At the PBEsol on HSE06 geometries level, an O vacancy (charge 0; 3.1 Å into the amorphous SiO2 from the interface; nearest its centre are Si at 1.4 Å, Si at 1.4 Å and O at 2.2 Å) in a stack of amorphous SiO₂ capped with amorphous HfO₂ (remark: atoms' shifts narrowly missed their lab check; one small model of the interface) shows an initial-state O 1s binding-energy shift caused by the defect (one atom 2.6 Å from the defect's centre, the highest in value of 3 sorts there) of 0.13 eV, an initial-state O 1s binding-energy shift caused by the defect (one atom 2.7 Å from the defect's centre) of -0.06 eV, an initial-state O 1s binding-energy shift caused by the defect (one atom 3.0 Å from the defect's centre) of 0.07 eV, an initial-state Si 2p binding-energy shift caused by the defect (one atom 3.2 Å from the defect's centre) of 0.09 eV, an initial-state Si 2p binding-energy shift caused by the defect (one atom 3.3 Å from the defect's centre) of 0.00 eV and an initial-state O 1s binding-energy shift caused by the defect (one atom 3.3 Å from the defect's centre, the lower in value of 2 sorts there) of 0.09 eV.
According to PBEsol on HSE06 geometries, an O vacancy with added F (charge +1; 0.3 Å into the amorphous Al2O3 from the interface; nearest its centre are F at 0.0 Å, Si at 1.6 Å and Al at 2.0 Å) in a stack of amorphous SiO₂ capped with amorphous Al₂O₃ (remark: atoms' shifts narrowly missed their lab check; one small model of the interface; includes a wider rearrangement of the stack) has an initial-state O 1s binding-energy shift caused by the defect (one atom 2.7 Å from the defect's centre, the 3rd highest in value of 3 sorts there) of 0.42 eV, an initial-state O 1s binding-energy shift caused by the defect (one atom 2.7 Å from the defect's centre, the 2nd highest in value of 3 sorts there) of 0.60 eV, an initial-state O 1s binding-energy shift caused by the defect (one atom 2.7 Å from the defect's centre, the highest in value of 3 sorts there) of 0.67 eV, an initial-state Si 2p binding-energy shift caused by the defect (one atom 2.7 Å from the defect's centre) of 0.67 eV, an initial-state O 1s binding-energy shift caused by the defect (one atom 2.9 Å from the defect's centre) of 0.42 eV and an initial-state Al 2p binding-energy shift caused by the defect (one atom 3.4 Å from the defect's centre, the lower in value of 2 sorts there) of 0.44 eV.
According to PBEsol on r²SCAN geometries, an O vacancy (2.1 Å into the amorphous HfO2 from the electrode's outer plane; nearest its centre are O at 0.8 Å, Hf at 2.1 Å and Ti at 2.3 Å) in a stack of amorphous HfO₂ sandwiched between TiN(001) electrodes with 5.2 additional O atoms/nm² (remark: atoms' shifts narrowly missed their lab check; one small model of the interface; the stack has a lower, rebuilt form; includes a wider rearrangement of the stack; atoms move off their sites) has an initial-state O 1s binding-energy shift caused by the defect (one atom 3.4 Å from the defect's centre) of 0.42 eV, an initial-state Ti 2p binding-energy shift caused by the defect (mean over 2 atoms 3.4 Å from the defect's centre) of 0.01 eV, an initial-state O 1s binding-energy shift caused by the defect (one atom 3.5 Å from the defect's centre, the lower in value of 2 sorts there) of 0.03 eV and an initial-state O 1s binding-energy shift caused by the defect (one atom 3.5 Å from the defect's centre, the higher in value of 2 sorts there) of 0.34 eV.
At the PBEsol on HSE06 geometries level, a Si dangling bond (backed by three Si, a model of the Pb1 centre) (charge 0; spin moment 1 μB; 0.8 Å into the Si from the interface; nearest its centre are Si at 0.0 Å, Si at 2.4 Å and Si at 2.4 Å) in a stack of model 4 of the SiO₂/Si(001) interface (remark: atoms' shifts narrowly missed their lab check; one small model of the interface) shows an initial-state O 1s binding-energy shift caused by the defect (one atom 3.6 Å from the defect's centre) of -0.01 eV, an initial-state Si 2p binding-energy shift caused by the defect (one atom 3.7 Å from the defect's centre) of 0.01 eV, an initial-state O 1s binding-energy shift caused by the defect (one atom 3.7 Å from the defect's centre) of 0.00 eV, an initial-state Si 2p binding-energy shift caused by the defect (one atom 3.8 Å from the defect's centre) of -0.02 eV, an initial-state Si 2p binding-energy shift caused by the defect (mean over 3 atoms 4.0 Å from the defect's centre) of 0.00 eV and an initial-state Si 2p binding-energy shift caused by the defect (one atom 4.1 Å from the defect's centre) of 0.01 eV.
At the PBEsol on HSE06 geometries level, a Si dangling bond (backed by three O) (charge 0; spin moment 1 μB; 4.3 Å into the amorphous SiO2 from the interface; nearest its centre are Si at 0.0 Å, O at 1.6 Å and O at 1.6 Å) in a stack of SiO₂ on strained Si₀.₇₅Ge₀.₂₅(110) lattice-matched in plane to Si (remark: atoms' shifts narrowly missed their lab check; one small model of the interface) shows an initial-state O 1s binding-energy shift caused by the defect (one atom 3.5 Å from the defect's centre) of 0.01 eV, an initial-state O 1s binding-energy shift caused by the defect (mean over 2 atoms 3.7 Å from the defect's centre) of 0.01 eV, an initial-state O 1s binding-energy shift caused by the defect (one atom 3.8 Å from the defect's centre) of 0.00 eV, an initial-state O 1s binding-energy shift caused by the defect (one atom 3.9 Å from the defect's centre) of 0.01 eV, an initial-state O 1s binding-energy shift caused by the defect (mean over 2 atoms 4.0 Å from the defect's centre) of 0.01 eV and an initial-state O 1s binding-energy shift caused by the defect (one atom 4.1 Å from the defect's centre) of 0.00 eV.
At the PBEsol on HSE06 geometries level, interstitial H (charge +1; 3.8 Å into the amorphous SiO2 from the interface at the Si face (0001) of 4H-SiC; nearest its centre are H at 0.0 Å, O at 1.0 Å and H at 2.0 Å) in a stack of SiO2 on the polar faces of 4H-SiC (remark: atoms' shifts narrowly missed their lab check; one small model of the interface; a bond of the stack has broken) shows an initial-state O 1s binding-energy shift caused by the defect (one atom 1.0 Å from the defect's centre) of 2.00 eV, an initial-state O 1s binding-energy shift caused by the defect (one atom 2.1 Å from the defect's centre) of 0.95 eV, an initial-state Si 2p binding-energy shift caused by the defect (one atom 2.2 Å from the defect's centre) of 1.09 eV, an initial-state O 1s binding-energy shift caused by the defect (one atom 2.6 Å from the defect's centre) of 0.93 eV, an initial-state O 1s binding-energy shift caused by the defect (one atom 2.8 Å from the defect's centre, the lower in value of 2 sorts there) of 0.70 eV and an initial-state O 1s binding-energy shift caused by the defect (one atom 2.8 Å from the defect's centre, the higher in value of 2 sorts there) of 2.19 eV.
At the PBEsol on HSE06 geometries level, an O vacancy with added NH (charge +3; spin moment 1 μB; 1.0 Å into the amorphous In3GaZn2O8 from the interface; nearest its centre are H at 0.5 Å, N at 0.5 Å and O at 1.6 Å) in a stack of amorphous Al2O3 on amorphous In3GaZn2O8 (remark: atoms' shifts narrowly missed their lab check; one small model of the interface; includes a wider rearrangement of the stack; atoms move off their sites) shows an initial-state O 1s binding-energy shift caused by the defect (one atom 3.5 Å from the defect's centre, the lower in value of 2 sorts there) of 0.15 eV, an initial-state O 1s binding-energy shift caused by the defect (one atom 3.5 Å from the defect's centre, the higher in value of 2 sorts there) of 0.91 eV, an initial-state Al 2p binding-energy shift caused by the defect (one atom 3.5 Å from the defect's centre) of 0.25 eV, an initial-state Al 2p binding-energy shift caused by the defect (one atom 3.6 Å from the defect's centre) of -0.02 eV and an initial-state In 3d binding-energy shift caused by the defect (one atom 3.7 Å from the defect's centre) of 1.16 eV.
According to PBEsol on HSE06 geometries, C on O's site with added H (charge +4; spin moment 1 μB; 0.4 Å into the amorphous InGaZnO4 from the interface; nearest its centre are C at 0.5 Å, H at 0.5 Å and O at 1.6 Å) in a stack of amorphous InGaZnO₄ capped with amorphous Al₂O₃ (remark: atoms' shifts narrowly missed their lab check; one small model of the interface; includes a wider rearrangement of the stack; atoms move off their sites; a lower structure may be missing) has an initial-state O 1s binding-energy shift caused by the defect (one atom 1.6 Å from the defect's centre) of 1.99 eV, an initial-state O 1s binding-energy shift caused by the defect (one atom 1.7 Å from the defect's centre, the lower in value of 2 sorts there) of 1.45 eV, an initial-state O 1s binding-energy shift caused by the defect (one atom 1.7 Å from the defect's centre, the higher in value of 2 sorts there) of 1.91 eV, an initial-state O 1s binding-energy shift caused by the defect (one atom 2.6 Å from the defect's centre) of 0.64 eV, an initial-state Al 2p binding-energy shift caused by the defect (one atom 2.7 Å from the defect's centre) of 0.91 eV and an initial-state O 1s binding-energy shift caused by the defect (one atom 2.8 Å from the defect's centre) of 0.66 eV.
At the PBEsol on HSE06 geometries level, an O vacancy with added H (charge +1; 0.4 Å into the amorphous SiO2 from the interface; nearest its centre are H at 0.0 Å, Si at 1.5 Å and Zn at 1.9 Å) in a stack of amorphous InGaZnO₄ capped with amorphous SiO₂ (remark: atoms' shifts narrowly missed their lab check; one small model of the interface) shows an initial-state O 1s binding-energy shift caused by the defect (one atom 3.6 Å from the defect's centre) of 0.27 eV and an initial-state Zn 2p binding-energy shift caused by the defect (one atom 3.7 Å from the defect's centre) of 0.29 eV.
At the PBEsol on HSE06 geometries level, a Si dangling bond (backed by two Si and one O) with As in place of the Si (charge 0; 0.5 Å into the Si from the Si/SiO2 interface at the channel's upper face; nearest its centre are As at 0.0 Å, O at 1.8 Å and Si at 2.4 Å) in a stack of Si(001)/SiO₂/HfO₂ stack (remark: atoms' shifts narrowly missed their lab check; one small model of the interface) shows an initial-state O 1s binding-energy shift caused by the defect (one atom 1.8 Å from the defect's centre) of -0.09 eV, an initial-state Si 2p binding-energy shift caused by the defect (mean over 2 atoms 2.4 Å from the defect's centre) of 0.30 eV, an initial-state O 1s binding-energy shift caused by the defect (one atom 3.0 Å from the defect's centre) of -0.01 eV, an initial-state O 1s binding-energy shift caused by the defect (one atom 3.2 Å from the defect's centre) of -0.02 eV, an initial-state Si 2p binding-energy shift caused by the defect (one atom 3.3 Å from the defect's centre) of -0.11 eV and an initial-state Si 2p binding-energy shift caused by the defect (one atom 3.6 Å from the defect's centre) of -0.02 eV.